Calculated properties

With r²SCAN, we obtain for the Ge3V5(0001) surface in P63/mcm, hexagonal (top layer half a plane of V, then V3Ge3) a work function of 3.85 eV.
Calculations on the AlCo3Y3(001) surface in Cmcm, orthorhombic (top layer YCo, then Y) with r²SCAN yield a work function of 3.17 eV.
With r²SCAN, we obtain for the inverse Heusler CoFe2Ga(111) surface (top layer Fe, then Ga) a work function of 3.94 eV.
Calculations on the C4NbZr4(001) surface in I4/m, tetragonal (top layer C4NbZr4, then C4NbZr4) with r²SCAN yield a work function of 3.51 eV.
With r²SCAN, we obtain for the L21 AlPd2Zr(111) surface (top layer Pd, then Al) a work function of 4.14 eV.
With r2SCAN+rVV10, we obtain for the rock-salt praseodymium arsenide(110) surface (top layer PrAs, then PrAs) a work function of 3.66 eV.
Calculations on the Cu2MnSn(111) surface in Fm-3m, cubic (top layer Cu, then Mn) with r²SCAN yield a work function of 4.84 eV.
With r²SCAN, we obtain for the Ga2RhRu(100) surface in Fm-3m, cubic (top layer half a plane of Ga, then RuRh) a work function of 4.67 eV.
With r²SCAN, we obtain for the (001) surface of EuCuOSe in P4/nmm (ending in half a plane of Se over Eu) a work function of 5.41 eV.
Calculations on the A-site-ordered perovskite Cu3Fe4O12Sr(211) surface (top layer O, then CuFe (out of SrCuFe2) and O) with r²SCAN yield a work function of 5.90 eV.
Calculations on the (100) surface of Ni2ZrAl in Fm-3m (ending in 2 Ni over ZrAl) with r²SCAN yield a work function of 4.48 eV.
With r²SCAN, we obtain for the Heusler Pd2SnTi(111) surface in Fm-3m, cubic (top layer Ti, then Pd) a work function of 3.61 eV.
With r²SCAN, we obtain for the S8SnTi4(01-12) surface in R-3m, rhombohedral (top layer 2 S, then 2 Ti) a work function of 5.21 eV.
With r²SCAN, we obtain for the Ag2Mg10Y(011) surface in Fmmm, orthorhombic (top layer YMg4, then Mg) a work function of 3.82 eV.
With r2SCAN+rVV10, we obtain for the (101) surface of BaPd2Sb2 in I4/mmm (ending in Sb over Pd) a work function of 4.52 eV.
With r²SCAN, we obtain for the (110) surface of Sr6Al7O16 in I-43d (ending in O (out of SrO2) over half a plane of O and Sr2Al) a work function of 3.17 eV.
With r²SCAN, we obtain for the ErGaNi(101) surface in Pnma, orthorhombic (top layer Er, then ErNi) a work function of 3.15 eV.
With r²SCAN, we obtain for the Co2Ni7(10-10) surface in P-31m, trigonal (top layer half a plane of Ni, then CoNi2) a work function of 4.52 eV.
With r²SCAN, we obtain for the Al2OSc6(110) surface in Fm-3m, cubic (top layer Sc2Al2O, then 4 Sc) a work function of 3.31 eV.
Calculations on the (10-11) surface of Sr6Nb7O21 in R-3 (ending in NbO2 over SrO, NbO2, SrO, NbO2 and SrO) with r²SCAN yield a work function of 2.68 eV.
Calculations on the Ca5Mg4Rh4(100) surface in I4/m, tetragonal (top layer Rh, then Mg) with r²SCAN yield a work function of 3.50 eV.
With r²SCAN, we obtain for the Mo3Sb2V3(11-20) surface in R32, rhombohedral (top layer 2 Sb, then 2 Mo) a work function of 4.56 eV.
Calculations on the AlSiSr(0001) surface in P-6m2, hexagonal (top layer Sr, then AlSi) with r²SCAN yield a work function of 3.08 eV.
Calculations on the AlFeMn2(001) surface in Imm2, orthorhombic (top layer MnFe, then MnAl) with r²SCAN yield a work function of 3.84 eV.
Calculations on the Pr2Tl(001) surface in Pmmn, orthorhombic (top layer half a plane of Pr, then Pr) with r²SCAN yield a work function of 2.92 eV.
Calculations on the (0001) surface of La5Ge3 in P63/mcm (ending in half a plane of La over La3Ge3) with r²SCAN yield a work function of 2.14 eV.
With r²SCAN, we obtain for the Co2PuSi2(101) surface in I4/mmm, tetragonal (top layer Co, then Si) a work function of 4.77 eV.
With r²SCAN, we obtain for the Co4Nb4Si7(110) surface in I4/mmm, tetragonal (top layer half a plane of Si, then 2 Si and Nb) a work function of 4.96 eV.
With r²SCAN, we obtain for the (110) surface of Co5Sn7 in I4mm (ending in half a plane of Sn over Sn) a work function of 4.35 eV.
With r²SCAN, we obtain for the Ba13Bi11O36(-121) surface in P-1, triclinic (top layer Ba2O (out of Ba12O10), then O) a work function of 4.25 eV.
Calculations on the GaHf2N(10-14) surface in R-3m, rhombohedral (top layer Hf, then GaN) with r²SCAN yield a work function of 3.83 eV.
Calculations on the (0001) surface of PuGa2 in P6/mmm (ending in 2 Ga over Pu) with r²SCAN yield a work function of 4.19 eV.